## Ti3NiRu2 in P4/mmm
r2SCAN results
average volume per atom: 14.1 Å^3/atom

## Ba2TiVS6 in P-3m1
r2SCAN results
E(VB) − E(VB−1) in the spin channel of the valence-band maximum: 0.24 eV

## GaZnTiHf in I-4m2
r2SCAN results
DOS at EF: 0.59 per eV per atom

## Zn5Pd6Ca in Cmmm
r2SCAN results
zz component of the Ca electric-field-gradient tensor in its principal axis system: -0.69 ×10²¹ V/m²
calcium electric field gradient (EFG) asymmetry parameter: 0.22
absolute value of eQV_zz/h at the calcium nucleus: 0.685 MHz
highest zero-field quadrupole resonance frequency of the Ca nuclei: 0.146 MHz